DFT results

We ran ωB97M-V//ωB97X-D3(BJ) on the gas-phase dissociation W(O)Et4⁺ (rearranged) → WEt4 + O⁺ (remark: not checked against measurements) and found that its dissociation energy at 0 K is 13.24 eV.